DFT results

[DFT-PBEsol] ZrTaSe4, isolated sheet: electron work function = 5.00 eV